Formula  Space group  Functional  Photon-energy span of the hyperbolic band [eV]  Chroma √(a*² + b*²)  CIE 1976 lightness (L*)  a* (redness/greenness)  b* component in CIE L*a*b* color space  Lowest principal plasma energy [eV]
MnHoGe  Pnma, no. 62  r2SCAN  0.00  3  72  -2  -3  1.82
Ir2Sc7S2  Imm2, no. 44  r2SCAN  0.00  9  70.2  4  8  0.79
TiHg  P4/mmm  r2SCAN  0.00  5  76  -2  5  3.44
PtTi3N  Cmcm, no. 63  r²SCAN+rVV10  0.00  8  79  -1  8  2.37
HfTiN  Cmmm  r2SCAN  0.00  1  74  0.00  0.0  2.90
Au2SmSi2  I4/mmm, no. 139  r2SCAN  0.00  1.1  76  0.00  -1  5.13
Al4RuPr  Pmma, no. 51  r2SCAN  0.00  6  76  2  6  3.09
CoFeHo  Imma, no. 74  r2SCAN  0.00  3  80  2  3  3.41
NiNbAs  Pnma, no. 62  r2SCAN  0.00  2  76  2  0.0  2.05
Au3LaSi2  C2/m, no. 12  r2SCAN  0.00  4.8  78  -2  5  2.65
Nb4Zr  C2/m, no. 12  r2SCAN  0.00  3  77.8  3  0.0  5.93
AlHf3O  Cmcm, no. 63  r2SCAN  0.00  2  74.9  -1  2  2.34